First-principles data

Task: estimate the r2SCAN+rVV10//rev-vdW-DF2 result for Ir(EtCp)(cod) adsorbed on Ir(111) (cod: 1,5-cyclooctadiene) (remark: the same calculation in rev-vdW-DF2 missed its lab check).
Answer: adsorption energy (negative values indicate binding) -1.66 eV and ΔE_f (vs. Ir(s), CH4(g), H2(g)) 15.62 eV

Q: What does r2SCAN+rVV10 give for SiH3 adsorbed on the amorphous SiO2 surface carrying 4.1 OH per square nanometre (adsorbed without dissociation, 0.69/nm²) (remark: this method missed its lab check; one small patch, and a learned potential made the glass; the surface is metastable, as it has a lower form)?
A: The E_ads (negative for stable adsorption) is -0.34 eV.

Q: What does RPBE-D3//r2SCAN+rVV10 give for GaMe3 adsorbed on Si(111), with one Cl on each top Si atom (coverage 0.87 per nm², intact) (remark: not checked against measurements)?
A: The E_ads (negative for stable adsorption) is -0.37 eV.

Task: estimate the r2SCAN+rVV10 result for atomic F adsorbed on hydroxylated α-Al2O3(0001), with 15.3 bridging OH per nm² (adsorbate loading of 0.73 per nm²) (remark: not checked against measurements; at best metastable, as a reacted form is lower in r2SCAN+rVV10).
Answer: E_ads (negative for stable adsorption) -1.38 eV and adsorption energy using one-half the total energy of free F2 as the zero -0.52 eV

Task: estimate the optB88-vdW result for WCl6 adsorbed on bare C54-TiSi2(001) (coverage 0.64 per nm², intact) (remark: not checked against measurements; the thin slab distorts; the surface is metastable, as it has a lower form; at best metastable, as a reacted form is lower in r2SCAN+rVV10).
Answer: E_ads (negative for stable adsorption) -3.99 eV

Task: estimate the ωB97M-V//r2SCAN+rVV10 result for adsorbed O3 on rutile TiO2(110) after fluorination to 5.2 terminal plus 5.2 bridging F per nm² (adsorbed without dissociation, 0.87/nm²) (remark: not checked against measurements; depends on the slab's thickness; the surface is metastable, as it has a lower form).
Answer: E_ads (negative for stable adsorption) -0.22 eV

Q: What does rev-vdW-DF2 give for PhEt adsorbed on Ru(0001) (PhEt: ethylbenzene) (remark: this method missed its lab check)?
A: The adsorption energy (negative values indicate binding) is -2.62 eV and the formation energy ΔE_f with respect to gaseous CH4 and H2 is 4.88 eV.

Q: What does ωB97M-V//r2SCAN+rVV10 give for GaMe3 adsorbed on aminated monoclinic HfO2(001), with 3.8 bridging NH2 and 3.8 bridging OH per nm² (coverage 0.95 per nm², intact) (remark: not checked against measurements; the surface is metastable, as it has a lower form)?
A: The E_ads (negative for stable adsorption) is -1.12 eV.

Task: estimate the r2SCAN+rVV10//rev-vdW-DF2 result for MoO2I adsorbed on the Mo (110) facet (remark: the same calculation in rev-vdW-DF2 missed its lab check; a bond is so stretched that an adsorbate may be little more than its pieces; some starts fell apart, so it may be short-lived).
Answer: adsorption energy (negative values indicate binding) -6.76 eV and formation energy ΔE_f with respect to solid molybdenum and gaseous HI, H2O and H2 -4.86 eV

Q: What does r2SCAN+rVV10//rev-vdW-DF2 give for HN(CH3)2 adsorbed on W(110) (remark: the same calculation in rev-vdW-DF2 missed its lab check)?
A: The adsorption energy (negative values indicate binding) is -1.57 eV and the formation energy E_f with respect to gaseous CH4, NH3 and H2 is 0.55 eV.

Task: estimate the ωB97M-V//r2SCAN+rVV10 result for HNMe2 adsorbed on bare monoclinic ZrO2(-111) (adsorbed without dissociation, 0.75/nm²).
Answer: E_ads (negative for stable adsorption) -1.63 eV